First-principles data

formula, space group, system, theory, remark, result
WCl6 adsorbed on a bare TiSi2 (C54) (001) slab, -, "not dissociated, surface concentration 0.64E14 cm-2", optB88-vdW, "not checked against measurements; the thin slab distorts; the surface is metastable, as it has a lower form; at best metastable, as a reacted form is lower in r2SCAN+rVV10", "energy of adsorption, negative when adsorption is favorable -3.99 eV"
tetragonal Nb3Be2, "P4/mbm, no. 127", -, PBEsol + Boltzmann transport, the same calculation in r2SCAN missed its lab check; the mean free path is too short for Boltzmann transport to be reliable, ρph along the a axis at 295 K 48.3 μΩ-cm; ρph along the c axis at 295 K 27.9 μΩ-cm; orientationally averaged phonon-limited resistivity at 295 K 38.9 μΩ-cm
clean GaN(0001)-2×2 with Ga adatoms, -, "reaction GeH4(g) → GeH3* + H* (dissociative adsorption; GeH3 goes to the Ga rest atom and H to the Ga adatom) at an adatom and the nearest rest atom (bare Ga and bare Ga), 1.05 nm² cell", RPBE//r2SCAN+rVV10, not checked against measurements, binding energy before reaction (negative if bound) 0.11 eV; ΔE_rxn from the separated reactants to the product -0.85 eV
first intermediate in the aqueous cleavage of the Si-P bond of SiH2(OH)-PH2 (a cluster model of phosphorus-doped silicon) by OH⁻, -, "3 further explicit waters, etchant at 1 mol/L, associative path; at this point: adduct", ωB97M-V/SMD//B3LYP-D4, -, Wiberg bond index of the Si–P bond to the leaving group 0.68; central Si atomic charge (IAO) 1.13 e; IAO charge q(P) of the leaving atom -0.39 e
isolated Ne⁰–Sb⁰ atom pair, -, "lowest-energy state found, with respect to the isolated atoms", scalar-relativistic Hartree-Fock, not checked against measurements, pair potential V(r) at r = 1.8 Å 4.779 eV; pair potential V(r) at r = 2 Å 2.916 eV; pair potential V(r) at r = 2.2 Å 1.717 eV; pair potential V(r) at r = 2.4 Å 1.003 eV; pair potential V(r) at r = 2.6 Å 0.581 eV; pair potential V(r) at r = 2.8 Å 0.333 eV
the reaction SiCl2F2* → SiClF2* + Cl* on Si-terminated NbSi2(10-12), -, -, RPBE//rev-vdW-DF2, not checked against measurements, reaction energy with each species adsorbed separately -0.49 eV
CH2CHOH adsorbate on Rh(111), -, -, RPBE//rev-vdW-DF2, the same calculation in rev-vdW-DF2 missed its lab check, Ead (negative = bound) -0.26 eV; formation energy w.r.t. CH4(g) + H2O(g) + H2(g) 2.89 eV
amorphous Al2O3 with 7.2 OH/nm², -, "reaction O-H* + MoOCl4 → O-MoOCl3* + HCl at a full inhibitor layer of butylphosphonic acid (bound by BuPO3H2 + OH* → PC4H10O3* + H2O; 5.4 per nm²), A = 1.11 nm², P = 10 Pa", transition-state theory on rev-vdW-DF2//r2SCAN+rVV10, "not checked against measurements; from a constrained structure, not a true saddle; one patch of a glass that a learned potential made; the reference layer relaxed to a lower form; the slab has a lower form; with estimated vibrations", log10(k/s⁻¹) from the adsorbed state at 400 °C -54.7